Calculated properties

HSE06-D3(BJ)//r2SCAN+rVV10 run on β-Si3N4(0001) with F and NH coverages of 6.0 and 6.0 nm⁻², etch step (*N)2SiF2 + H2O(g) → (*N)SiF2(OH) + *NH (H2O breaking the Si-N back bond; once the site has reacted with 1 HF; the site also has a dative bond to *NH2), lateral cell size: 1.50 nm² (remark: not checked against measurements; other bonds change too) finished: reaction energy (from the separated reactants to the product) = -1.06 eV, reaction energy (from the separated reactants to the product, at the best site found) = -1.23 eV
ωB97X-D3(BJ) run on gas-phase protolysis Ti(N(CH3)2)3Cp + N2H4 → Ti(N(CH3)2)3(NH2NH) + CpH finished: activation entropy at 298 K and 1 bar (from separated reactants, singlet path) = -165.2 J/(mol K), zero-point contribution to the activation enthalpy (from separated reactants, singlet path) = -14.1 kJ/mol
r2SCAN+rVV10 run on clean Mo(110) surface, loss peak (mostly the umbrella of CH3 bonded to C; the higher in wavenumber of 2 such) in the infrared difference spectrum (after less before, reacting groups only, field normal to the surface, 20 cm-1 line width) of the step Et* → CH2=CH2* + H* (earlier: Et is adsorbed alone), slab model with a cell area of 1.1 nm² (remark: not checked against measurements; the product may have lower forms) finished: infrared intensity lost (per cell, as that of one line of the same height) = 3.7 km/mol
G0W0@ωB97X-D3(BJ)//ωB97X-D3(BJ) run on gaseous ZnCp, name: (cyclopentadienyl)zinc (remark: not checked against measurements) finished: binding energy of occupied level 7 (counted from the highest, with levels of like energy grouped) = 16.4 eV, binding energy of occupied level 8 (counted from the highest, with levels of like energy grouped) = 16.7 eV, binding energy of occupied level 9 (counted from the highest, with levels of like energy grouped) = 17.7 eV, binding energy of occupied level 10 (counted from the highest, with levels of like energy grouped) = 18.0 eV, binding energy of occupied level 11 (counted from the highest, with levels of like energy grouped) = 22.5 eV, binding energy of occupied level 12 (counted from the highest, with levels of like energy grouped) = 27.0 eV
B3LYP-D4/C-PCM run on second transition state in the aqueous cleavage of the Si-H bond of SiH(GeH3)2-H (a cluster model of SiGe) by F⁻ with NH4⁺, 3 further explicit waters, etchant at 1 mol/L, its parts already together, associative path; at this point: Si-H breaks and H transfer finished: Si-H distance (bond to the leaving group) = 1.935 Å, magnitude of the imaginary frequency = 566 cm-1
HSE06 ΔSCF on r2SCAN+rVV10 geometries run on surface-hydroxylated m-ZrO2(-111) (4.5 OH_br/nm²), C atom (bonded to 3 C and Pt) of intact adsorbed Pt(MeCp)Me3, adsorbate coverage of 0.75 per nm² (remark: its lab check passed, but had no case like this) finished: core-level C 1s binding energy (from the vacuum level of the adsorbate-free surface, calibrated to one measured line) = 289.87 eV
transition-state theory with Eckart tunneling on ωB97M-V//ωB97X-D3(BJ) run on gas-phase conversion of GeH4 to GeH3SiCl3 via silylation by Si2Cl6 with release of SiHCl3 (remark: not checked against measurements) finished: log10 of the rate constant in cm³ molecule⁻¹ s⁻¹ (100 °C, high-pressure limit) = -51.8, log10 of the rate constant in cm³ molecule⁻¹ s⁻¹ (200 °C, high-pressure limit) = -43.7, log10 of the rate constant in cm³ molecule⁻¹ s⁻¹ (300 °C, high-pressure limit) = -38.3, log10 of the rate constant in cm³ molecule⁻¹ s⁻¹ (400 °C, high-pressure limit) = -34.5
r2SCAN run on amorphous 3:1:1 indium-gallium-zinc oxide, O atom (bonded to 2 In and 2 Ga; to 2 In and 1 Ga without the defect; 3.44 Å from the defect) at interstitial H (charge +1; as a hydroxyl; nearest metals Zn at 2.3 Å, In at 2.6 Å, In at 2.6 Å, In at 2.6 Å and In at 3.0 Å) (remark: such values missed their lab check; a learned potential made the glass; the structure isn't a minimum in HSE06; includes a lasting rearrangement of the glass) finished: quadrupole coupling C_Q of ¹⁷O = -3.84 MHz, field-gradient asymmetry η = 0.77